Computed values

ordered In0.5Al1.5O3 (Cm), -0.5% biaxial strain in the (001) plane
functional: PW91
remark: doubtful: it includes the strain energy of another functional's geometry
strain-induced change in total energy: 0.499 meV atom⁻¹

ordered W0.5Mo0.5O3, sheet, +1.5% biaxial strain in its plane
functional: GGA-PBE
strain-induced change in total energy: 3.795 meV atom⁻¹
avg. in-plane σ_2D (tension > 0): 2.378 N/m

In2Ga2As3Sb (R3m), -0.75% uniaxial strain along [0001]
functional: GGA-PBEsol
strain-induced change in total energy: 0.575 meV atom⁻¹
σ_uniaxial (tensile > 0): -0.788 GPa

MnSO4 (Cmcm), +2.4% uniaxial strain along [010]
functional: SevenNet-0 (machine-learned potential)
strain-induced change in total energy: 1.352 meV atom⁻¹
σ_uniaxial (tensile > 0): 1.533 GPa

CaLa2TiO6 (P21/c), +1.5% uniaxial strain along [010], other dimensions held
functional: MACE-MPA-0 (machine-learned potential)
strain-induced change in total energy: 2.117 meV atom⁻¹
σ_uniaxial (tensile > 0): 3.237 GPa

ordered SnS0.75Se0.25, sheet, +0.75% biaxial strain in its plane
functional: MACE-MPA-0 (machine-learned potential)
strain-induced change in total energy: 0.735 meV atom⁻¹
avg. in-plane σ_2D (tension > 0): 0.679 N/m

Mn-Co-Pt-Pd compound MnCoPt3Pd3 (P-4m2), -2.4% uniaxial strain along [001]
functional: PET-OMat-S (machine-learned potential)
strain-induced change in total energy: 2.944 meV atom⁻¹
σ_uniaxial (tensile > 0): -2.643 GPa

wurtzite ZnS (P63mc), -2.4% biaxial strain in the (0001) plane
functional: PET-OMat-S (machine-learned potential)
strain-induced change in total energy: 10.90 meV atom⁻¹
direction-averaged in-plane stress σ_ip (positive for tension): -3.703 GPa

PTeAsSe2, sheet, +6% uniaxial strain in its plane, at right angles to a shortest lattice vector
functional: GGA-PBE
strain-induced change in total energy: 4.888 meV atom⁻¹
uniaxial stress (tension positive): 0.568 N/m

MnCoNi6 (P4/mmm), -2% uniaxial strain along [110]
functional: PET-OMat-S (machine-learned potential)
strain-induced change in total energy: 3.664 meV atom⁻¹
σ_uniaxial (tensile > 0): -5.520 GPa

cubic CsPbCl3 (Pm-3m), +1.6% biaxial strain in the (111) plane, other dimensions held
functional: GGA-PBE
strain-induced change in total energy: 3.559 meV atom⁻¹
direction-averaged in-plane stress σ_ip (positive for tension): 0.914 GPa

Mn-Fe-Ni compound MnFe2Ni3 (P4/mmm), -0.5% biaxial strain in the (001) plane
functional: MEAM (force field)
strain-induced change in total energy: 0.570 meV atom⁻¹
direction-averaged in-plane stress σ_ip (positive for tension): -1.619 GPa

K6ZnSe4 (P63mc), -1.5% biaxial strain in the (0001) plane
functional: r²SCAN
strain-induced change in total energy: 1.928 meV atom⁻¹
direction-averaged in-plane stress σ_ip (positive for tension): -0.611 GPa

ordered NiGe0.25Si0.75 (R3), +2.4% shear strain between [11-20] and [0001]
functional: MACE-MPA-0 (machine-learned potential)
strain-induced change in total energy: 1.008 meV atom⁻¹
shear stress: 1.158 GPa

Bi2InSbTe6, sheet, +1% biaxial strain in its plane
functional: PET-OMat-S (machine-learned potential)
strain-induced change in total energy: 1.295 meV atom⁻¹
avg. in-plane σ_2D (tension > 0): 0.616 N/m

GaAl6As7 (R3m), +3.38% shear strain between [0001] and [1-100]
functional: PET-MAD-S 1.6 (machine-learned potential)
strain-induced change in total energy: 2.862 meV atom⁻¹
shear stress: 1.205 GPa